HSE06 ΔSCF on r²SCAN geometries gives amorphous In-Ga-Zn oxide (In:Ga:Zn = 1:1:4) (defect-free) (remark: such values missed their lab check; a learned potential made the glass) a change in the average core-level binding-energy difference O 1s minus In 3d from crystalline In2O3, maximum among 6 quenched samples of 0.15 eV, a sample-to-sample variation (1σ) of the shift in the average O 1s minus In 3d binding-energy separation for 6 quenched samples of 0.05 eV, a sample-minus-crystalline ZnO shift in the mean O 1s − Zn 2p binding-energy difference, averaged over 6 quenched samples of -0.26 eV, a shift of the mean BE(O 1s) − BE(Zn 2p) versus crystalline ZnO, minimum over 6 quenched samples of -0.37 eV, a change in the average core-level binding-energy difference O 1s minus Zn 2p from crystalline ZnO, maximum among 6 quenched samples of -0.12 eV and a sample-to-sample variation (1σ) of the shift in the average O 1s minus Zn 2p binding-energy separation for 6 quenched samples of 0.1 eV.